TiNi4 in No. 87
functional: r2SCAN meta-GGA
lattice parameter a: 5.639 Å
c: 3.550 Å
D_calc: 8.315 g/cm^3
⟨d_NN⟩: 2.453 Å
minimum interatomic distance: 2.434 Å

Ir in No. 166
functional: r2SCAN meta-GGA
lattice parameter a: 2.720 Å
c: 20.00 Å
D_calc: 22.41 g/cm^3
⟨d_NN⟩: 2.707 Å
minimum interatomic distance: 2.707 Å
observed: Ir (fcc, Fm-3m): density = 22.4 g/cm³ (293 K)

Ba3Ga3Si2NbO14 in No. 150, point defect Ge_Si, 1 in every 4 substituted
functional: r2SCAN meta-GGA
lattice parameter a: 8.567 Å
c: 5.205 Å
average distance from the dopant site to its 4 nearest neighbors: 1.753 Å
relative change in volume per atom: 0.797 %

B20 RuSi, point defect Lu_Ru, 1 in every 16 substituted
functional: r2SCAN meta-GGA
lattice parameter a: 4.740 Å
average distance from the dopant site to its 13 nearest neighbors: 2.784 Å
relative change in volume per atom: 2.207 %

cubic Mg2Ge, point defect Cr_Mg, 1 in every 32 substituted
functional: r2SCAN meta-GGA
lattice parameter a: 6.357 Å
average distance from the dopant site to its 4 nearest neighbors: 2.727 Å
relative change in volume per atom: -0.448 %

Co23B6 in No. 225, point defect Li_Co (next to 3 B), 1 in every 23 substituted
functional: r2SCAN meta-GGA
lattice parameter a: 10.37 Å
average distance from the dopant site to its 3 nearest neighbors: 2.166 Å
relative change in volume per atom: 0.283 %

Nb3Ti5C8 in No. 160, point defect Sc_Ti (site 4 of 5), 20% Sc-doped
functional: r2SCAN meta-GGA
lattice parameter a: 3.133 Å
c: 61.35 Å
average distance from the dopant site to its 6 nearest neighbors: 2.306 Å
relative change in volume per atom: 2.723 %

FeMoO4 in F-43m
functional: DFT (PBEsol)
lattice parameter a: 8.436 Å

Ti3Ta2Ru4Co in No. 99
functional: r2SCAN meta-GGA
lattice parameter a: 3.056 Å
c: 15.66 Å

MgPb3S3Se in R3m
functional: r2SCAN meta-GGA
lattice parameter a: 4.106 Å
c: 41.12 Å

MgY4Rh5 in P4/mmm
functional: r2SCAN meta-GGA
lattice parameter a: 3.363 Å
c: 16.71 Å

BeZn3S4 in No. 215, point defect Cd_Zn, 1 in every 12 substituted
functional: r2SCAN meta-GGA
lattice parameter a: 5.289 Å
average distance from the dopant site to its 4 nearest neighbors: 2.490 Å
relative change in volume per atom: 1.708 %

D019 Ni3In, In-site vanadium, 16.7% V-doped
functional: DFT (PBEsol)
lattice parameter a: 5.201 Å
c: 4.162 Å
average distance from the dopant site to its 12 nearest neighbors: 2.524 Å
relative change in volume per atom: -2.530 %

TiNbWAl9 in No. 8, point defect Mo_Nb, 1 in every 5 substituted
functional: r2SCAN meta-GGA
lattice parameter a: 9.254 Å
cell length b: 3.803 Å
c: 11.38 Å
average distance from the dopant site to its 12 nearest neighbors: 2.792 Å
relative change in volume per atom: -0.413 %

W3VS7Te in P3m1
functional: rVV10
lattice parameter a: 3.256 Å
c: 25.29 Å

La2Pd2Ge, (100) film, about 11 Å thick (on the ordered crystal's own axes)
functional: DFT (PBEsol)
lattice parameter a: 3.994 Å
cell length b: 7.516 Å
⟨d_NN⟩: 2.778 Å
separation of the outermost nuclei along the surface normal: 9.788 Å